First-principles data

Calculations on MoVSe₄ (Cmmm) with LDA yield a calculated band gap Eg of 0.00 eV.
With HSE06@PBE, we obtain for Mg2Cd2SSeTe2 (Pmm2) (-1% biaxial strain in the (001) plane) a calculated band gap Eg of 1.84 eV.
With PBE0@PBE, we obtain for MgCdZn₂O₄ (Amm2) (+2% axial strain along [100] at fixed cross-section) a calculated band gap Eg of 2.96 eV.
With rev-vdW-DF2, we obtain for HfPtS₂Se₂ (P3m1) a calculated band gap Eg of 0.27 eV.
With r²SCAN, we obtain for TiCoAl₂ (Fm-3m) (at the lattice parameters of FeCoAl₂) a calculated band gap Eg of 0.00 eV.
Calculations on Cr₃MoO₁₂ (I4mm) (at a pressure of 6 GPa) with LDA (remark: doubtful) yield a calculated band gap Eg of 0.00 eV.
With PBE0, we obtain for ordered Mg₀.₅Zn₀.₅O (R3m) a calculated band gap Eg of 4.08 eV. When Mg0.5Zn0.5O (alloy) is measured, the band gap is 4.5 eV (film, metastable solid solution).
Calculations on cubic AlLaO3 (Pm-3m) (+1% uniaxial strain along [110]) with GGA-PBEsol yield a calculated band gap Eg of 3.32 eV. In experiments on unstrained AlLaO3 (perovskite), the band gap is 5.6 eV (d-state bandgap).